Relaxed structures from a DFT study of the aqueous cleavage of the Ta-O bond of TaO(OH)2-OTaO(OH)2 (a cluster model of Ta2O5) by F⁻; 1 further explicit water

They can include metastable forms and fragments. Learned potentials proposed many of the starting structures.

The reactants' complex (1 F, 6 H, 8 O and 2 Ta atoms, charge -1, singlet), relaxed in B3LYP-D4 in a continuum of water:
17
pbc="F F F"
O 0.045 -2.415 -1.893
Ta 0.918 -1.154 -1.022
O 2.273 -2.234 -0.1
O -0.181 0.626 -1.608
O -0.047 -0.797 0.665
Ta -0.969 0.18 2.003
O -1.282 -0.871 3.399
O -2.665 0.732 1.311
O 0.075 1.717 2.547
F -2.461 1.249 -1.154
O 2.185 -0.41 -2.331
H 2.924 -1.807 0.478
H 0.048 0.993 -2.476
H -1.195 0.886 -1.396
H 0.392 1.864 3.451
H 2.6 0.456 -2.198
H -2.66 0.985 0.325

The products' complex (1 F, 6 H, 8 O and 2 Ta atoms, charge -1, singlet), relaxed in B3LYP-D4 in a continuum of water:
17
pbc="F F F"
O -1.506 0.703 -2.274
Ta -1.132 2.118 -1.022
O -1.9 3.605 -1.607
O 0.766 2.399 -0.897
O -1.843 1.682 0.707
Ta 0.613 -1.439 0.369
O 1.723 0.2 0.354
O -0.076 -1.353 -1.272
O -0.631 -0.525 1.659
F -0.259 -3.073 1.069
O 2.253 -2.546 0.348
H -1.444 0.867 1.129
H 1.236 1.632 -0.466
H -1.043 -0.143 -2.02
H -1.217 -1.084 2.192
H 2.208 -3.48 0.598
H 2.253 0.438 1.131

An intermediate (1 F, 6 H, 8 O and 2 Ta atoms, charge -1, singlet), relaxed in B3LYP-D4 in a continuum of water:
17
pbc="F F F"
O -2.302 -1.35 -1.785
Ta -1.543 -0.11 -0.771
O -1.647 1.422 -1.979
O -1.204 -1.328 1.042
O 0.387 -0.306 -0.841
Ta 2.142 -0.171 -0.005
O 3.129 -1.23 -1.034
O 1.304 -1.274 1.493
O 2.364 1.708 -0.605
F 3.418 0.344 1.418
O -2.84 0.657 0.526
H -1.323 2.288 -1.686
H -1.763 -1.137 1.811
H -0.228 -1.353 1.348
H 1.998 1.953 -1.468
H -3.587 1.152 0.158
H 1.696 -1.265 2.378
